Simulation summary

* amorphous InGaZnO_x (In/Ga/Zn molar ratio 4/2/3), In atom (bonded to 6 O at 2.11 to 2.26 Å), sample 2, generated by quenching, no defect introduced: HSE06 on r²SCAN geometries (remark: such values missed their lab check, which had only other elements; a learned potential made the glass) quadrupole coupling constant C_Q of ¹¹⁵In -167 MHz